Calculated properties

monoclinic HfO2, interstitial Fe atom, spin state with total moment 3 μB for defect charge +3 and 4 μB for defect charge +2 by r2SCAN + one-dimensional multiphonon theory with HSE06 coupling (remark: the spin is unsure; a lower electronic state was found; the host also self-traps holes; the repulsion is overstated; such values missed their lab check badly, and real capture can be far faster) → σ_p(T = 300 K) for direct multiphonon capture of a hole at a defect of charge +2 4.6e-20 cm²
O interstitial near the interfaces of a HfO2/SiO2/Si(110) gate stack, depth 0.7 Å in a-SiO2 from interface 1, top Si(110) face/SiO2, binds to 2 Si in charge state 0 and to 2 Si in charge state -2 by HISS (remark: one site in one model; one charge is only metastable; its rebonding leaves an atom further out short of a bond; the defect moves or rebonds away from this site; its depth differs with its charge; the same calculation in HSE06 missed its lab check) → trap energy E_T − E_V for the 0/-1 transition, referenced to the Si valence band 4.65 eV, trap energy E_T − E_V for the 0/-2 transition, referenced to the Si valence band 3.01 eV
(2×1) Si(100) with one chlorine atom chemisorbed on each atom of the surface dimers, etch step (*Si)2(*SiCl)SiCl + Cl2(g) → (*Si)2SiCl2 + *SiCl2 (Cl2 breaking the Si-Si dimer bond; biaxially strained by +2%), 1.23 nm² supercell by r2SCAN+rVV10 → change in outward dipole moment per cell from the initial surface to the adsorbed products 0.03 e Å
SiH3(NMe2) adsorbed on graphite(0001), undissociated, 0.77 molecules/nm² by r2SCAN+rVV10 (remark: not checked against measurements) → electronic adsorption energy ΔE_ads, exothermic negative -0.51 eV